Computed values

Crystal; Space group; Case; Theory; Remark; Result
Ga2Sr; P63/mmc, No. 194; -; HSE; -; "DOS within ~0.4 eV of E_F 0.163 states/eV per atom; maximum zone-centre phonon frequency ω_max of the modelled cell 199.3 1/cm"
Al4Co6NbTa; I4/mmm, No. 139; under biaxial strain of -0.75% in the (001) plane; WC; -; DOS within ~0.4 eV of E_F 0.563 states/eV per atom
Zr2CrZn3; R-3m; -; WC; -; "DOS within ~0.4 eV of E_F 0.939 states/eV per atom; maximum spin magnetic moment on a single atom 2.311 μB"
AgAu2CdBa; F222, No. 22; -; HSE; -; DOS within ~0.4 eV of E_F 0.361 states/eV per atom
Cu8NbTaTi2; C2/m, No. 12; -; WC; -; DOS within ~0.4 eV of E_F 0.454 states/eV per atom
Mo4Sr2Si3GeC2; I4mm, No. 107; -; GGA-PBEsol; -; "DOS within ~0.4 eV of E_F 0.470 states/eV per atom; Hill-averaged shear modulus G_H 99.08 GPa; Hill Young's modulus E_H 244.1 GPa; maximum zone-centre phonon frequency ω_max of the modelled cell 721.0 1/cm; ΔE_mix vs. P4/mmm SrMo2Si2C and P4/mmm SrMo2Ge2C -1.100 meV atom⁻¹; Poisson's ratio from the Hill-averaged bulk and shear moduli 0.232"
Co3MnB2; Fmm2, No. 42; -; HSE; -; "DOS within ~0.4 eV of E_F 0.261 states/eV per atom; spin polarisation near the Fermi level -27.96 %; maximum spin magnetic moment on a single atom 3.463 μB"
V2W2Ge3Si5; P4mm, No. 99; -; GGA-PBEsol; -; "DOS within ~0.4 eV of E_F 0.326 states/eV per atom; Hill-averaged shear modulus G_H 152.6 GPa; Hill Young's modulus E_H 362.0 GPa; elastic stiffness c11 421.4 GPa; elastic stiffness c12 43.91 GPa; elastic stiffness c13 95.08 GPa"
CuTa2Hf; P4/mmm, No. 123; -; HISS; -; "DOS within ~0.4 eV of E_F 0.717 states/eV per atom; maximum zone-centre phonon frequency ω_max of the modelled cell 186.2 1/cm"
NbTaTi2Ge4As4; I4mm, No. 107; -; r²SCAN; -; "DOS within ~0.4 eV of E_F 0.278 states/eV per atom; maximum zone-centre phonon frequency ω_max of the modelled cell 302.0 1/cm; ΔE_mix vs. P4mm TiNbGe2As2 and P4mm TiTaGe2As2 -0.300 meV atom⁻¹"
Co4W2NbZrTa4; Amm2, No. 38; -; DFT-LDA; -; DOS within ~0.4 eV of E_F 0.965 states/eV per atom
Ti3Mn2Fe; P4/mmm; -; optB88-vdW; -; "DOS within ~0.4 eV of E_F 0.922 states/eV per atom; spin polarisation near the Fermi level -25.77 %; maximum spin magnetic moment on a single atom 0.626 μB"
FeNiCo2Ge8; Immm; -; r²SCAN; -; "DOS within ~0.4 eV of E_F 0.396 states/eV per atom; maximum zone-centre phonon frequency ω_max of the modelled cell 363.1 1/cm"
CdFrI2Cl; P4/mmm, No. 123; -; LDA+SOC; -; "DOS within ~0.4 eV of E_F 0.262 states/eV per atom; Hill-averaged shear modulus G_H 13.93 GPa; Hill Young's modulus E_H 36.42 GPa; maximum zone-centre phonon frequency ω_max of the modelled cell 220.9 1/cm; Poisson's ratio from the Hill-averaged bulk and shear moduli 0.307; aggregate compressional wave velocity V_P 2.906 km/s"
Al9Cu2Sr; P6/mmm, No. 191; -; HSE; -; DOS within ~0.4 eV of E_F 0.346 states/eV per atom
Ba2Br5; Ibam, No. 72; under biaxial strain of -1.5% in the (001) plane; GGA-PBEsol; doubtful; DOS within ~0.4 eV of E_F 0.214 states/eV per atom